With PBEsol on HSE06 geometries, we obtain for the Ge_Al–Ti_Al center in 2H-AlN (charge +1, spin 1/2, about Cs symmetry, nucleus: Al with 4 N at 1.88 to 1.91 Å, 3.02 Å from the atom with the most spin) a ²⁷Al nuclear quadrupole coupling constant (NQCC) of -2.26 MHz and a Voronoi spin population of the atom of 0.006 electrons.